- the reaction Ti(CH3)* → Ti(CH2)* + H* on Si/Ti-terminated Ti5Si3(0001): optB88-vdW//rev-vdW-DF2 (remark: this method puts whole depositions too far uphill; the program warned about an electronic state) reaction energy (each species adsorbed separately) -0.83 eV
- SiI2-elimination step cyclo[CH(SiI2)CHCHCHCH]* → (Cp)* + SiI2* on a Mo/Si-terminated tetragonal MoSi2(110) slab: rev-vdW-DF2 (remark: not checked against measurements) reaction energy (each species adsorbed separately) 0.30 eV
- Ta3N5 with an amorphous structure, reaction Ta-N + CH3OH → Ta-OCH3 + H-N of one molecule with one Ta-N bond, at one 2.2 Å bond picked as typical, with the attacked Ta bonded to 6 N, and the leaving N to 4 Ta at angles of 97°, 112° and 122° to the bond: rev-vdW-DF2 on r2SCAN+rVV10 geometries (remark: the same calculation in r2SCAN+rVV10 missed its lab check on reaction energies; a learned potential made the glass; other bonds change too; the search is unsure in glasses with a metal; the molecule splits at another bond first) reaction energy (from the free gas and the empty glass, negative if favourable) 3.84 eV
- Ge(100)-(2×1), with one H on each dimer atom, etch step F2(g) → F (on a further Ge) + F (on the site's own Ge), with none of the surface's bonds parted, though Ge-Ge is stretched to 3.0 Å (the first reaction of F2 near the Ge-Ge back bond of (*Ge)2GeF2; once the site has reacted with 1 HF), 1.28 nm² cell: RPBE//r2SCAN+rVV10 (remark: not checked against measurements) reaction energy (from the separated reactants to the product) -4.09 eV
- α-quartz SiO2(0001) with 9.7 geminal OH groups per nm², etch step (*O)2Si(OH)2 + HCl(g) + H2O(g) → (*O)2SiCl(OH) + H2O(g) + H2O(g) (HCl replacing OH, with H2O as the proton's relay), 1.44 nm² cell: HSE06-D3(BJ)//r2SCAN+rVV10 (remark: not checked against measurements) reaction energy (from the separated reactants to the separated products) 0.41 eV, reaction energy (from the separated reactants to the adsorbed products, before desorption) -0.27 eV, desorption energy of both gaseous products 0.69 eV
- otherwise clean Ge(001)-2×1, with one Ga atom as the first atom's partner in its dimer, reaction H* + H* → H2(g) (recombinative desorption) at neighbouring atoms of two dimers in one row (Ge-H and Ge-H), 2.56 nm² cell: RPBE//r2SCAN+rVV10 (remark: not checked against measurements) reaction energy (to the separated products) 0.66 eV, reaction energy (to the adsorbed products, before desorption) 0.81 eV
- the reaction CFO* → CO* + F* on Ir(100): optB88-vdW//rev-vdW-DF2 (remark: not checked against measurements) reaction energy (each species adsorbed separately) -0.81 eV
- hydroxylated rutile SnO2(110) (4.7 terminal OH nm⁻², 4.7 bridging OH nm⁻²), reaction O-H* + SiH3(NiPr2) → O-SiH3* + HNiPr2 (first ligand exchange), 1.29 nm² cell: HSE06-D3(BJ)//r2SCAN+rVV10 (remark: not checked against measurements; other bonds change too; sensitive to the slab's thickness) reaction energy (from the separated reactants to the separated products) -0.73 eV
- surface reaction Si3H8(a) → SiH3SiHSiH3(a) + H(a) on the Si termination of NbSi2(10-12) in the presence of 13.7 preadsorbed Si atoms per nm², 1.53 nm² cell: rev-vdW-DF2 (remark: not checked against measurements; the layer has a lower arrangement that the search missed) reaction energy (each species adsorbed separately) -0.95 eV
- reaction Hf(cyclo[C(CH2)CHCHCHCH])(MeCp)* → Hf(MeCp)* + cyclo[C(CH2)CHCHCHCH]* on Hf/N-terminated HfN(100): rev-vdW-DF2 (remark: this method puts whole depositions too far uphill; an adsorbate's ring lies on the surface, and has nearly left its metal) reaction energy (each species adsorbed separately) 0.79 eV
- β-Si3N4(0001) with 6.0 OH and 6.0 NH per nm², etch step (*N)2SiF2 + HCl(g) → (*N)SiClF2 + *NH (HCl breaking the Si-N back bond; once the site has reacted with 1 HF; the site also has a dative bond to *NH2), 1.50 nm² cell: HSE06-D3(BJ)//r2SCAN+rVV10 (remark: not checked against measurements; other bonds change too; the surface is metastable, as it has a lower form) reaction energy (from the separated reactants to the product, at the best site found) -1.12 eV
- the reaction N2H4* → 2 NH2* on Ru(10-15) precovered with 8.9 NH per nm², 1.35 nm² cell: optB88-vdW//rev-vdW-DF2 (remark: not checked against measurements) reaction energy (each species adsorbed separately) -2.12 eV